Calculated properties

We ran DFT (r2SCAN) on RbZn2(BO3)Br2 [R32] and found that its Pugh ratio (K/G) is 2.70, its speed of longitudinal sound waves is 3.92 km s⁻¹, its transverse sound velocity is 1.95 km s⁻¹, its average sound speed v_avg is 2.19 km s⁻¹, its Debye temperature TD is 228 K and its theoretical minimum κL is 0.53 W/(m·K).
When Cu1 La2 Ru1 [Amm2] is calculated with DFT (r2SCAN), the hyperbolic bandwidth is 0.00 eV and the interband ε2 averaged over 800–2500 nm is 40.